{"compound": "BaHfO6SnSr", "space_group": "F-43m", "system": "(100) slab", "method": "r2SCAN+rVV10", "remark": "from the mean of two faces 1.3 eV apart; the crystal distorts in a learned potential", "semilocal electron affinity [eV]": 0.21, "semilocal ionisation energy [eV]": 5.14}